Simulation summary

clean α-Al₂O₃(0001) slab, surface Al atom (bonded to 3 O, and to Cl of the adsorbate; 0.4 Å above the adsorbate-free surface's top heavy atom; one of 3 alike) beside intact adsorbed TiCl4, coverage 0.73 per nm²; PBEsol ΔSCF on r²SCAN+rVV10 geometries (remark: its lab check passed, but had no case like this; partly dissociated, with a bond stretched by over 18%; its calibration, in a metal, may not carry over); Al 2p3/2 XPS peak position on a binding-energy scale zeroed at the adsorbate-free surface's vacuum level and calibrated with one measured line: 78.89 eV